DFT results

TASK predicts that O-vacancy defect near the interface of an amorphous HfO<sub>2</sub> film on amorphous Al<sub>2</sub>O<sub>3</sub> (5.0 angstroms inside the Al<sub>2</sub>O<sub>3</sub> (amorphous) from interface 1) (remark: one site in one model; the defect moves or rebonds away from this site; an unsure charge correction; a lower structure may be missing; the same calculation in HSE06 missed its lab check) has an E(+2/0) − E<sub>V</sub>, with E<sub>V</sub> of amorphous HfO<sub>2</sub> of 3.42 eV.